Computed values

monoclinic CoTiRhSe4(010) surface (space group Cm, No. 8), slab thickness = 8.7 Å by HSE06 hybrid DFT (remark: doubtful: it includes the strain energy of another functional's geometry) -> specific surface energy 0.73 J/m^2
monoclinic BaYCuSe3(010) surface (space group P21/m, No. 11), slab thickness = 6.1 Å by r2SCAN meta-GGA -> specific surface energy 0.78 J/m^2
FePtNi2 (space group I-4m2), (100) surface, 7.3 Å film by PET-OMat-S (machine-learned potential) -> specific surface energy 2.28 J/m^2
monoclinic RbNa4I5(110) surface (space group C2/m, No. 12), slab thickness = 8.8 Å by HSE06 hybrid DFT -> specific surface energy 0.18 J/m^2
Sc2GeN (space group P63/mmc), (11-20) surface, 8.0 Å film by r2SCAN meta-GGA -> specific surface energy 1.62 J/m^2
trigonal TaV3Ga2C2(11-20) surface (space group P3m1, No. 156), slab thickness = 5.9 Å by DFT (PBEsol) -> specific surface energy 2.91 J/m^2
orthorhombic MgNiIn(010) surface (space group Pnma, No. 62), slab thickness = 10.7 Å by DFT (PBEsol) -> specific surface energy 1.09 J/m^2
monoclinic Hf2CuGe(010) surface (space group P21/m, No. 11), slab thickness = 7.5 Å by LDA (VWN) (remark: doubtful: it includes the strain energy of another functional's geometry) -> specific surface energy 2.19 J/m^2
monoclinic VGe2O6(001) surface (space group C2/c, No. 15), slab thickness = 5.2 Å by CHGNet 0.3.0 (machine-learned potential) -> specific surface energy 0.68 J/m^2
HfZr2N (space group R-3m), (11-20) surface, 9.6 Å film by r2SCAN meta-GGA -> specific surface energy 2.04 J/m^2
SrZn2AlSi (space group I4mm), (100) surface, 6.4 Å film by r2SCAN meta-GGA -> specific surface energy 1.01 J/m^2
rhombohedral Zr3N2(11-20) surface (space group R3m, No. 160), slab thickness = 6.4 Å by DFT (PBEsol) -> specific surface energy 2.34 J/m^2
tetragonal CaNi2In2(100) surface (space group I4/mmm, No. 139), slab thickness = 4.3 Å by HISS (remark: doubtful: it includes the strain energy of another functional's geometry) -> specific surface energy 0.98 J/m^2
trigonal Pb6STe5(10-10) surface (space group P-3m1, No. 164), slab thickness = 11.7 Å by optPBE-vdW (remark: doubtful: it includes the strain energy of another functional's geometry) -> specific surface energy 0.46 J/m^2
trigonal La4Au2Ag3(11-20) surface (space group P-3m1, No. 164), slab thickness = 10.2 Å by r2SCAN meta-GGA -> specific surface energy 0.87 J/m^2
half-Heusler ZrPdGe(110) surface, slab thickness = 6.5 Å by LAK (remark: doubtful: it includes the strain energy of another functional's geometry) -> specific surface energy 1.80 J/m^2
Sc3Pd2Ni (space group P-3m1), (10-10) surface, 7.9 Å film by HSE06 hybrid DFT (remark: doubtful: it includes the strain energy of another functional's geometry) -> specific surface energy 1.45 J/m^2
orthorhombic SrLaCo(100) surface (space group Cmcm, No. 63), slab thickness = 7.8 Å by HSE06 hybrid DFT (remark: doubtful: it includes the strain energy of another functional's geometry) -> specific surface energy 0.36 J/m^2
rhombohedral Zr2S3(11-20) surface (space group R-3, No. 148), slab thickness = 12.3 Å by DFT (PBEsol) -> specific surface energy 0.87 J/m^2
orthorhombic ZrAu3(100) surface (space group Pmmn, No. 59), slab thickness = 9.6 Å by r2SCAN+SOC (remark: doubtful: it includes the strain energy of another functional's geometry) -> specific surface energy 1.41 J/m^2
orthorhombic SrYAgSTe2(010) surface (space group Cmcm, No. 63), slab thickness = 21.4 Å by HISS (remark: doubtful: it includes the strain energy of another functional's geometry) -> specific surface energy 0.54 J/m^2
orthorhombic Ca2PN3(001) surface (space group Cmce, No. 64), slab thickness = 11.2 Å by HSE06 hybrid DFT -> specific surface energy 1.18 J/m^2
tetragonal Ti2Pd3Ag(101) surface (space group P4/mmm, No. 123), slab thickness = 11.0 Å by r2SCAN meta-GGA (remark: doubtful: it includes the strain energy of another functional's geometry) -> specific surface energy 1.81 J/m^2
tetragonal Sc2PdCu2(101) surface (space group P4/mbm, No. 127), slab thickness = 12.3 Å by HSE06 hybrid DFT (remark: doubtful: it includes the strain energy of another functional's geometry) -> specific surface energy 1.27 J/m^2
trigonal YScCu2Ga2(11-20) surface (space group P-3m1, No. 164), slab thickness = 8.5 Å by optB88-vdW (remark: doubtful: it includes the strain energy of another functional's geometry) -> specific surface energy 1.77 J/m^2
orthorhombic Sr2CdO3(100) surface (space group Immm, No. 71), slab thickness = 10.6 Å by DFT (PBEsol) -> specific surface energy 1.25 J/m^2
tetragonal Sc3Ir2Cu(110) surface (space group P4/mmm, No. 123), slab thickness = 6.7 Å by r2SCAN+D3(BJ)+SOC (remark: doubtful: it includes the strain energy of another functional's geometry) -> specific surface energy 2.07 J/m^2
tetragonal Ta8Ag(100) surface (space group I4/mmm, No. 139), slab thickness = 9.6 Å by DFT (PBEsol) -> specific surface energy 3.30 J/m^2
CdSnAsSb (space group Cc), (010) surface, 4.5 Å film by r2SCAN+D3(BJ)-ATM -> specific surface energy 0.51 J/m^2
tetragonal Sc4Zn(101) surface (space group I4/mmm, No. 139), slab thickness = 9.6 Å by HSE12 (remark: doubtful: it includes the strain energy of another functional's geometry) -> specific surface energy 1.44 J/m^2
orthorhombic strontium arsenide (Sr3As2) (space group Immm, No. 71), (010)-oriented surface, slab thickness = 6.0 Å by DFT (PBEsol) -> specific surface energy 0.42 J/m^2
MgY5Sc4 (space group P4/mmm), (110) surface, 9.7 Å film by WC (remark: doubtful: it includes the strain energy of another functional's geometry) -> specific surface energy 1.20 J/m^2